1. Hf3TiC2N2 [P4/mmm], neutral Ti vacancy, 32-atom cell: PBEsol D(E) averaged from about 0.4 eV below to about 0.4 eV above EF 0.222 states/eV per atom
2. Sn₇Ge₄Si₃ [#8]: r2SCAN D(E) averaged from about 0.4 eV below to about 0.4 eV above EF 0.090 states/eV per atom
3. Co₃Ni₃Cu₄ [#156]: AM05 D(E) averaged from about 0.4 eV below to about 0.4 eV above EF 0.866 states/eV per atom, spin polarisation near the Fermi level -46.22 %, largest on-site spin moment 1.708 Bohr magnetons
4. TiV2MoN4 [P3m1], Sb substituting for Mo, 1 in 4: HSE06 D(E) averaged from about 0.4 eV below to about 0.4 eV above EF 0.271 states/eV per atom
5. Ni3Cu3Sn2 [Pmmm]: rev-vdW-DF2 D(E) averaged from about 0.4 eV below to about 0.4 eV above EF 0.511 states/eV per atom
6. Nb₅Si₂P [#69], antimony substitutional on phosphorus (Sb(P)), sublattice concentration 1/4: HSE06 D(E) averaged from about 0.4 eV below to about 0.4 eV above EF 0.420 states/eV per atom
7. Mg₂Pd₅Au₅ [#12], neutral gold vacancy (V(Au)) (next to 2 Au, 4 Mg and 6 Pd), 36-site supercell: r2SCAN D(E) averaged from about 0.4 eV below to about 0.4 eV above EF 0.364 states/eV per atom
8. CaSb₃ [#12], neutral interstitial oxygen (Oᵢ), 32-site supercell: MS-B86bl (remark: doubtful: the cells may differ in a second way, such as a distortion that only some of them made, so their differences needn't come from the stated change) D(E) averaged from about 0.4 eV below to about 0.4 eV above EF 0.166 states/eV per atom
9. G-phase Ti₆Co₇Al₁₆, nickel substitutional on cobalt (Ni(Co)) (site 1 of 2), sublattice concentration 1/7: rMS-RPBEl D(E) averaged from about 0.4 eV below to about 0.4 eV above EF 0.640 states/eV per atom
10. Pd₈InAl₂ [#2], neutral palladium vacancy (V(Pd)) (next to 1 Al, 2 In and 9 Pd), 33-site supercell: HSE06 D(E) averaged from about 0.4 eV below to about 0.4 eV above EF 0.292 states/eV per atom
11. CaRuB [#129]: r2SCAN D(E) averaged from about 0.4 eV below to about 0.4 eV above EF 0.532 states/eV per atom, arithmetic mean of the Voigt and Reuss shear moduli 28.21 GPa, E_VRH 68.73 GPa, C13 5.48 GPa, C33 44.25 GPa, C44 9.90 GPa
12. Hf₈C₄N₃ [#12], zirconium substitutional on hafnium (Zr(Hf)) (next to 4 C and 1 N), sublattice concentration 1/16: HSE06 D(E) averaged from about 0.4 eV below to about 0.4 eV above EF 0.199 states/eV per atom
13. Sc4SiSe3 [I4/mmm], neutral Si-on-Se antisite (site 2 of 2), 32-atom cell: MS-PBEl D(E) averaged from about 0.4 eV below to about 0.4 eV above EF 0.328 states/eV per atom
14. La₂AuCu₄Si₃ [#21], aluminum substitutional on silicon (Al(Si)) (5-fold site), sublattice concentration 1/9: PBEsol D(E) averaged from about 0.4 eV below to about 0.4 eV above EF 0.460 states/eV per atom
15. U₂N₂Te [#139], oxygen substitutional on nitrogen (O(N)), sublattice concentration 1/10: HSE06 D(E) averaged from about 0.4 eV below to about 0.4 eV above EF 0.169 states/eV per atom, spin polarisation near the Fermi level 98.17 %, net μ_spin per cell 21 Bohr magnetons, largest on-site spin moment 1.733 Bohr magnetons
16. Cu₈In₃Sn [#156]: HSE06 D(E) averaged from about 0.4 eV below to about 0.4 eV above EF 0.215 states/eV per atom
17. tetragonal dichromium boride: vdW-DF2 D(E) averaged from about 0.4 eV below to about 0.4 eV above EF 0.897 states/eV per atom
18. Ca₂ZnCu₁₁Ge₄ [#139]: r2SCAN D(E) averaged from about 0.4 eV below to about 0.4 eV above EF 0.283 states/eV per atom
19. HfV [#221]: LDA D(E) averaged from about 0.4 eV below to about 0.4 eV above EF 2.147 states/eV per atom, spin polarisation near the Fermi level -4.65 %, largest on-site spin moment 0.709 Bohr magnetons
20. CaZn3Ga [I4mm]: LDA D(E) averaged from about 0.4 eV below to about 0.4 eV above EF 0.400 states/eV per atom
21. PtPdAg₁₄ [#38], neutral silver vacancy (V(Ag)) (site 4 of 7), 32-site supercell: r²SCAN+SOC D(E) averaged from about 0.4 eV below to about 0.4 eV above EF 0.302 states/eV per atom
22. NbCrN [P4/nmm], neutral N interstitial, 24-atom cell: OFR2 D(E) averaged from about 0.4 eV below to about 0.4 eV above EF 0.448 states/eV per atom
23. RuAgBi₂O₆ [#146]: PBEsol (remark: doubtful: the moment doesn't fit the electron count, so bands are partly filled on this k-mesh) D(E) averaged from about 0.4 eV below to about 0.4 eV above EF 0.495 states/eV per atom, spin polarisation near the Fermi level -3.43 %, largest on-site spin moment 0.317 Bohr magnetons
24. diniobium trioxide [#15]: HSE06 D(E) averaged from about 0.4 eV below to about 0.4 eV above EF 0.156 states/eV per atom